Q: What does MACE-MPA-0 (machine-learned potential) give for In2GaAlS6 (R3)?
A: The frequency of the lowest Γ-point optical mode (negative values denote imaginary frequencies) is 67.87 cm⁻¹.

Task: estimate the PET-OMat-S+D3(BJ) (machine-learned potential) result for a sheet of InGaSSe (+3% biaxial strain in its plane).
Answer: frequency of the lowest Γ-point optical mode (negative values denote imaginary frequencies) 46.66 cm⁻¹

Task: estimate the r2SCAN result for MgScGaC2 (P-4m2).
Answer: frequency of the lowest Γ-point optical mode (negative values denote imaginary frequencies) -97.85 cm⁻¹

Q: What does PBE give for AlB2-type titanium diboride (+2.25% shear deformation between [0001] and [1-100])?
A: The frequency of the lowest Γ-point optical mode (negative values denote imaginary frequencies) is 489.7 cm⁻¹.

Q: What does EAM (force field) give for Al2Cu (P-3m1) ((0001)-plane biaxial strain: +1%)?
A: The frequency of the lowest Γ-point optical mode (negative values denote imaginary frequencies) is 141.7 cm⁻¹.

Task: estimate the PET-MAD-S 1.6 (machine-learned potential) result for Nb4AsP3 (C2).
Answer: frequency of the lowest Γ-point optical mode (negative values denote imaginary frequencies) 139.4 cm⁻¹

Task: estimate the PBE result for MgHg2N2 (I4/mcm).
Answer: frequency of the lowest Γ-point optical mode (negative values denote imaginary frequencies) -159.6 cm⁻¹

Task: estimate the PBEsol result for LiNbO2 (P63/mmc) (+1% biaxial strain in the (0001) plane).
Answer: frequency of the lowest Γ-point optical mode (negative values denote imaginary frequencies) 68.49 cm⁻¹

Task: estimate the SevenNet-0 (machine-learned potential) result for NaYF4 (sodium yttrium fluoride) (R-3m).
Answer: frequency of the lowest Γ-point optical mode (negative values denote imaginary frequencies) 89.94 cm⁻¹

Task: estimate the MACE-MPA-0 (machine-learned potential) result for Na2PbTiO4 (I-4m2).
Answer: frequency of the lowest Γ-point optical mode (negative values denote imaginary frequencies) -401.4 cm⁻¹

Task: estimate the PET-OMat-S (machine-learned potential) result for ZrSi5C5Sn (Cm).
Answer: frequency of the lowest Γ-point optical mode (negative values denote imaginary frequencies) 94.03 cm⁻¹

Q: What does PBE+D3(BJ) give for MgHgI4 (P-4m2) ((001)-plane biaxial strain: +1.5%)?
A: The frequency of the lowest Γ-point optical mode (negative values denote imaginary frequencies) is 17.32 cm⁻¹.